LaAlSeS (space group Pm) / AM05 (remark: doubtful: the cell and its end members may not have kept one structure) / mixing energy relative to LaAlSe2 and LaAlS2 in the Pmn21 structure: 16.99 meV atom⁻¹